Simulation summary

1T-tin diselenide / r2SCAN+rVV10 / calculated E_g (direct) 1.45 eV; vs lab value: smallest direct gap 1.62 eV (CdI2 type (C6), direct transition, optical absorption)
ScNi2Al (Fm-3m) / r²SCAN / formation energy from the elements -0.6 eV atom⁻¹
Heusler LuNi2Sn (Fm-3m), (331) surface, no spin / r²SCAN / surface energy σ 1.4 J m⁻²
cubic Be4TeSe3 (P-43m) / vdW-DF-cx / calculated density 4.50 g/cc / E_compound − E_competing phases 30 meV atom⁻¹